Simulation summary

La2 Mn1 O6 Ti1 (#225) | LDA | density of electronic states g(E) within roughly 0.2 eV on either side of the Fermi level 0.288 states/eV per atom | near-E_F spin polarization -96.88 % | largest atomic spin magnetic moment 1.074 μB
Sr2CoO2Br2 (I4/mmm) | PBE+D3(BJ) | density of electronic states g(E) within roughly 0.2 eV on either side of the Fermi level 0.406 states/eV per atom | near-E_F spin polarization -79.76 % | largest atomic spin magnetic moment 2.084 μB
Ag3In3Bi2 (Pm), at 1.5 GPa | LDA | density of electronic states g(E) within roughly 0.2 eV on either side of the Fermi level 0.388 states/eV per atom
C54 TiSi2 | LDA | density of electronic states g(E) within roughly 0.2 eV on either side of the Fermi level 0.360 states/eV per atom
C1 Mg1 Pb1 Se1 (#160) | LDA | density of electronic states g(E) within roughly 0.2 eV on either side of the Fermi level 0.270 states/eV per atom | avg. Fermi velocity v_F 2.762 10⁵ m/s
Mo1 N2 V1 (#164), +1.2% isotropic strain within the (0001) plane | PBEsol | density of electronic states g(E) within roughly 0.2 eV on either side of the Fermi level 0.477 states/eV per atom | avg. Fermi velocity v_F 4.825 10⁵ m/s | energy difference ΔE with respect to the unstrained lattice 5.767 meV/atom | average of the two in-plane principal stresses (tension taken as positive) 8.440 GPa
In1 Li2 Sb1 Zn2 (#160) | vdW-DF | density of electronic states g(E) within roughly 0.2 eV on either side of the Fermi level 0.282 states/eV per atom
Ag1 Al2 Ni1 (#160), +1.5% isotropic strain within the (0001) plane | PW91 | density of electronic states g(E) within roughly 0.2 eV on either side of the Fermi level 0.516 states/eV per atom | avg. Fermi velocity v_F 5.263 10⁵ m/s | average of the two in-plane principal stresses (tension taken as positive) 2.728 GPa
Au1 Pd1 Sn2 (#164), fixed AuInSn2 cell | LDA | density of electronic states g(E) within roughly 0.2 eV on either side of the Fermi level 0.463 states/eV per atom | avg. Fermi velocity v_F 7.936 10⁵ m/s
K2MoCl6 (Fm-3m), +1.5% biaxial strain in the (111) plane | PBE | density of electronic states g(E) within roughly 0.2 eV on either side of the Fermi level 0.570 states/eV per atom | near-E_F spin polarization 100 % | largest atomic spin magnetic moment 1.695 μB
Sb2 Zn3 (#224), external pressure of 4.5 GPa | PBEsol (remark: doubtful) | density of electronic states g(E) within roughly 0.2 eV on either side of the Fermi level 0.247 states/eV per atom
Ag1 Al2 Cu1 (#99), fixed AgCuIn2 cell | PBE+SOC | density of electronic states g(E) within roughly 0.2 eV on either side of the Fermi level 0.429 states/eV per atom
Au1 Zr2 (#139) | revTPSS | density of electronic states g(E) within roughly 0.2 eV on either side of the Fermi level 0.520 states/eV per atom | avg. Fermi velocity v_F 4.278 10⁵ m/s
Nb1 O4 Zr1 (#123) | optB88-vdW | density of electronic states g(E) within roughly 0.2 eV on either side of the Fermi level 0.725 states/eV per atom
Cl6 K2 W1 (#225) | PBE | density of electronic states g(E) within roughly 0.2 eV on either side of the Fermi level 1.245 states/eV per atom | VRH shear modulus G 5.77 GPa | Hill-averaged Young's modulus 14.99 GPa | elastic constant C11 17.95 GPa | elastic constant C12 9.60 GPa | elastic constant C44 7.17 GPa
V6GaSn (Pm-3), spins ferromagnetic | PW91 | density of electronic states g(E) within roughly 0.2 eV on either side of the Fermi level 1.537 states/eV per atom | near-E_F spin polarization -22.92 % | largest atomic spin magnetic moment 0.219 μB
Mo1 Ru1 (#221) | PBE | density of electronic states g(E) within roughly 0.2 eV on either side of the Fermi level 1.837 states/eV per atom | avg. Fermi velocity v_F 3.622 10⁵ m/s | near-E_F spin polarization 20.76 % | largest atomic spin magnetic moment 0.431 μB
C1 Ge5 Si2 (#156), +0.5% isotropic strain within the (0001) plane | LDA | density of electronic states g(E) within roughly 0.2 eV on either side of the Fermi level 0.081 states/eV per atom | energy difference ΔE with respect to the unstrained lattice 0.510 meV/atom | average of the two in-plane principal stresses (tension taken as positive) 0.996 GPa
Sb2 Se2 Sn1 Te2 (#166), -0.8% isotropic strain within the (0001) plane | PBEsol | density of electronic states g(E) within roughly 0.2 eV on either side of the Fermi level 0.225 states/eV per atom | energy difference ΔE with respect to the unstrained lattice 0.545 meV/atom | average of the two in-plane principal stresses (tension taken as positive) -0.445 GPa
C1 N2 V2 W1 (#38) | PBEsol | density of electronic states g(E) within roughly 0.2 eV on either side of the Fermi level 0.148 states/eV per atom
C1 Nb1 Si1 V1 (#160), (0001) biaxial strain, ε_∥ = -1.5%, ε_⊥ = 0 | LDA | density of electronic states g(E) within roughly 0.2 eV on either side of the Fermi level 0.920 states/eV per atom | avg. Fermi velocity v_F 3.380 10⁵ m/s
O6 Pb2 Ru1 Ti1 (#25), (001) biaxial strain, ε_∥ = +1.6%, ε_⊥ = 0 | vdW-DF-cx (remark: doubtful: the k-mesh, or the interpolation on it, may be too coarse) | density of electronic states g(E) within roughly 0.2 eV on either side of the Fermi level 0.400 states/eV per atom | near-E_F spin polarization 17.07 %
Cu3 Ni3 Sn2 (#25), (100) biaxial strain, ε_∥ = +3%, ε_⊥ = 0 | PBEsol | density of electronic states g(E) within roughly 0.2 eV on either side of the Fermi level 0.560 states/eV per atom | energy difference ΔE with respect to the unstrained lattice 22.31 meV/atom | average of the two in-plane principal stresses (tension taken as positive) 8.585 GPa
S4 Se2 Sn2 Ta1 (#156), fixed VSn2S4Se2 cell | PBEsol | density of electronic states g(E) within roughly 0.2 eV on either side of the Fermi level 0.252 states/eV per atom
Sb (Pm-3m), at 1 GPa | PBE | density of electronic states g(E) within roughly 0.2 eV on either side of the Fermi level 0.492 states/eV per atom | avg. Fermi velocity v_F 15.72 10⁵ m/s
In1 Sb1 Se1 Te2 (#44) | LAK | density of electronic states g(E) within roughly 0.2 eV on either side of the Fermi level 0.360 states/eV per atom
Hg2 La1 (#191), -3% isotropic strain within the (0001) plane | r²SCAN+SOC | density of electronic states g(E) within roughly 0.2 eV on either side of the Fermi level 0.707 states/eV per atom | avg. Fermi velocity v_F 4.449 10⁵ m/s
Co1 I2 (#12) | rVV10 (remark: doubtful: the cell's symmetry or starting geometry may have kept it from a lower structure) | density of electronic states g(E) within roughly 0.2 eV on either side of the Fermi level 1.137 states/eV per atom | near-E_F spin polarization -3.04 % | largest atomic spin magnetic moment 1.426 μB
Pt2 Si2 Th1 (#129), -1% isotropic strain within the (001) plane | SCAN | density of electronic states g(E) within roughly 0.2 eV on either side of the Fermi level 0.322 states/eV per atom
CuGaO2 (I4mm), at 8 GPa | r²SCAN+D3(BJ) | density of electronic states g(E) within roughly 0.2 eV on either side of the Fermi level 0.318 states/eV per atom | avg. Fermi velocity v_F 4.725 10⁵ m/s
LaNi3B2 (P6/mmm) | LDA | density of electronic states g(E) within roughly 0.2 eV on either side of the Fermi level 0.739 states/eV per atom
Nb1 V1 Zn6 (#123), (001) biaxial strain, ε_∥ = +3%, ε_⊥ = 0 | PBE | density of electronic states g(E) within roughly 0.2 eV on either side of the Fermi level 0.482 states/eV per atom | energy difference ΔE with respect to the unstrained lattice 18.93 meV/atom | average of the two in-plane principal stresses (tension taken as positive) 7.028 GPa